Computed values

1. Al$_{2}$InScO$_{6}$ in P-3m1: LAK m$_{e}$* 0.47 m0
2. TlPtTa in F-43m: r²SCAN m$_{e}$* 0.76 m0
3. ZrSc$_{2}$ZnN$_{4}$ in I-4: vdW-DF3-opt1 m$_{e}$* 4.78 m0
4. Zr$_{2}$CN$_{4}$ in P-3m1: r²SCAN m$_{e}$* 0.73 m0
5. Cs2TeBr3Cl3 in Cm: GGA-PBEsol (remark: doubtful: it relaxed to a cell whose proportions differ from the given one's by over 8%) m$_{e}$* 0.49 m0
6. CdBeSe$_{2}$ in Cm: TASK m$_{e}$* 0.22 m0
7. filled beta-cristobalite-type TaCsN$_{2}$: TASK m$_{e}$* 0.38 m0
8. Cd$_{3}$BeSTe$_{3}$ in R3m: PBEsol+U m$_{e}$* 0.09 m0
9. Zn$_{2}$Mg$_{3}$PbSe$_{6}$ in Cm: HLE16 m$_{e}$* 1.77 m0
10. ScCsO$_{2}$ in R-3m: r²SCAN m$_{e}$* 0.44 m0
11. Pb4S3Se in R3m: r²SCAN m$_{e}$* 0.65 m0
12. MgZn4Se2Te3 in I-4m2: r²SCAN m$_{e}$* 0.13 m0
13. Na$_{2}$B$_{2}$ZrO$_{6}$ in R-3m: r²SCAN m$_{e}$* 0.80 m0
14. FrK3Br4 in Cmmm: GGA-PBEsol m$_{e}$* 0.36 m0
15. YAg2GaS4 in I-4: r2SCAN+D3(BJ)-ATM m$_{e}$* 0.31 m0
16. bismuth antimonate (BiSbO$_{4}$) in P1: GGA-PBEsol m$_{e}$* 0.88 m0
17. LiK$_{2}$Sb in R3m: WC m$_{e}$* 0.14 m0
18. Be$_{4}$Na$_{4}$As$_{3}$P in Imm2: HSE (remark: doubtful) m$_{e}$* 0.53 m0
19. Ba4As2BrI in R-3m: DFT-LDA m$_{e}$* 0.39 m0
20. SnPb$_{2}$Mg$_{2}$S$_{5}$ in R3m: MS0 m$_{e}$* 0.35 m0
21. TlAuI$_{3}$Br in Cc: r2SCAN+rVV10 m$_{e}$* 0.43 m0
22. aluminum arsenate (AlAsO$_{4}$) in Cmmm: DFT-LDA m$_{e}$* 0.29 m0
23. BaBi2S4 in R-3m: rVV10 m$_{e}$* 0.29 m0
24. IrNaS$_{2}$ in P-3m1: r²SCAN m$_{e}$* 0.41 m0